RPBE on r²SCAN geometries run on amorphous HfO2 with 6.7 OH per nm², then modified (OH replaced by Cl: 5.0 per nm²), recoil ejection of HfCl from the surface, kick along the outward normal to the group HfCl as a whole, which has 3 Hf-O and 2 Hf-Cl bonds to the surface and whose Hf lies 2.36 Å below the highest atom, 1.19 nm² cell at 0 K (remark: not checked against measurements; a learned potential made the glass) finished: frozen-atom removal energy (to take neutral HfCl far away with every atom frozen) = 16.99 eV
r²SCAN+rVV10 run on Ru(0001) with a (2×2) O adlayer at quarter-monolayer coverage in hcp hollows, band of the antisymmetric In-C stretch of CH3 bonded to In (one mode per cell) at the reacting site after the step InMe3 → InMe2* + Me*, cell area 1.0 nm² (remark: such values missed their lab check in r2SCAN+rVV10; the product may have lower forms) finished: harmonic wavenumber = 546 cm-1, harmonic wavenumber with D in place of H = 495 cm-1
optB88-vdW//rev-vdW-DF2 run on reaction Cu(P(CH3)3)(acac)* → Cu(CH3C(O)CHC(CH2)O)(P(CH3)3)* + H* on Al-terminated θ-CuAl2(001) precovered with 15.9 Al per nm², 1.83 nm² cell, acac: acetylacetonate (remark: the same calculation in rev-vdW-DF2 missed its lab check on clean surfaces' barriers; the surface itself rearranges) finished: energy of the transition state relative to the gas-phase reactant = -1.80 eV
RPBE run on tetragonal RuO2 (space group P4_2/mnm, tetragonal), rutile-type, (001)[010] shear, all other stress components relaxed finished: true shear stress (at 1.4% shear strain) = 1.55 GPa, true shear stress (at 3.5% shear strain) = 3.88 GPa, true shear stress (at 7% shear strain) = 7.74 GPa, true shear stress (at 10.5% shear strain) = 11.6 GPa, true shear stress (at 14% shear strain) = 15.3 GPa, true shear stress (at 17.5% shear strain) = 18.8 GPa
r²SCAN+rVV10 with HSE06 band edges run on triclinic ordered GeSe0.75S0.25 (space group P-1, triclinic), Ti_{Ge}, an ordered alloy, on the 2i site with 1 S + 2 Se neighbours at a mean 2.53 Å, with chemical potentials relative to the elements of 0 eV for Ti and 0 eV for Ge (remark: not checked against measurements) finished: formation energy with Fermi level at valence band top (charge +2) = -1.89 eV, formation energy with Fermi level at valence band top (charge +1) = -1.91 eV, formation energy with Fermi level at valence band top (charge 0) = -1.25 eV, formation energy with Fermi level at valence band top (charge -1) = -0.05 eV, formation energy with Fermi level in mid gap = -1.25 eV
harmonic transition-state theory on RPBE//rev-vdW-DF2 run on reaction SiCl* + H* → HCl* + Si* on Ni/Si-terminated NiSi(010) (axes b < a < c) (remark: only an estimate, as no saddle converged) finished: log10 of the forward rate constant in s⁻¹ (200 °C, per site at unit coverages) = -3.4, log10 of the forward rate constant in s⁻¹ (300 °C, per site at unit coverages) = -0.4, log10 of the forward rate constant in s⁻¹ (400 °C, per site at unit coverages) = 1.6, log10 of the backward rate constant in s⁻¹ (300 °C, per site at unit coverages) = 12.3
r²SCAN on HSE06 geometries run on BN (space group F-43m), N on B's site, charge -1, spin 1/2, about Cs symmetry, nucleus: N with 4 B at 1.54 to 1.57 Å, 2.38 Å from the atom with the most spin, mean of 2 alike (remark: in a test radical the isotropic part was over 25% off the all-electron value) finished: isotropic ¹⁴N hyperfine coupling a = 8.56 MHz, axial ¹⁴N hyperfine coupling b (A∥ = a + 2b) = 1.12 MHz
DD-PBE0 on HSE06 geometries run on monoclinic InGaZnO4 (space group P2/m, monoclinic), W_{In}–Zn_{Ga}, Ga and Zn ordered in rows, charge +1, spin 1/2, on the In site with 6 O at a mean 2.19 Å, about C1 symmetry, nucleus: In with 6 O at 2.14 to 2.31 Å, 3.34 Å from the atom with the most spin, mean of 2 alike (remark: the isotropic part lacks core polarization) finished: isotropic ¹¹⁵In hyperfine coupling a = 335 MHz, axial ¹¹⁵In hyperfine coupling b (A∥ = a + 2b) = 5.12 MHz
HSE06 on r²SCAN geometries run on amorphous In-Ga oxide (In:Ga = 1:5), O atom (bonded to 1 In and 2 Ga; 2.52 Å from the defect) at interstitial H (charge -1; as H on metal; nearest metals In at 1.7 Å, Ga at 2.3 Å, Ga at 2.7 Å, Ga at 2.9 Å and Ga at 3.0 Å) (remark: such values missed their lab check; a learned potential made the glass; usually not the lowest form at this charge; includes a lasting rearrangement of the glass; the sign means little, as η is near 1) finished: quadrupole coupling C_Q of ¹⁷O = -5.14 MHz
harmonic transition-state theory on optB88-vdW//rev-vdW-DF2 run on reaction Ir(EtCp)(cod)* → Ir(EtCp)* + cod* on Ir(100), cod: 1,5-cyclooctadiene (remark: the same calculation in rev-vdW-DF2 missed its lab check on barriers; only an estimate, as no saddle converged) finished: log10 of the forward rate constant in s⁻¹ (200 °C) = -17.0, log10 of the forward rate constant in s⁻¹ (300 °C) = -11.5, log10 of the forward rate constant in s⁻¹ (400 °C) = -7.7, log10 of the backward rate constant in s⁻¹ (300 °C, per site at unit coverages) = -41.7, log10 of the reaction probability per collision from the gas (300 °C) = -13.8
DD-r²SCAN run on sinoite (Si2N2O), N_{O}, total magnetization (μB): 1 for q = 0, 0 for q = -1 (remark: from an extrapolated curve; such barriers missed their lab check, and real ones can be far lower) finished: classical capture barrier from the configuration-coordinate curves (hole capture at charge -1) = 0.85 eV
rev-vdW-DF2 run on Al(CH3CH(CH2)CH3)2(C5H5)_ads → Al(CH3CH(CH2)CH3)2_ads + C5H5_ads on the Al-terminated Ni2Al3 (10-11) surface finished: Al-C distance in the transition state (breaking bond) = 2.66 Å, magnitude of the transition state's imaginary frequency (rigid slab) = 60 cm-1, net Bader charge on the adsorbate in the transition state = -1.84 e, zero-point correction to the forward barrier = 0.02 eV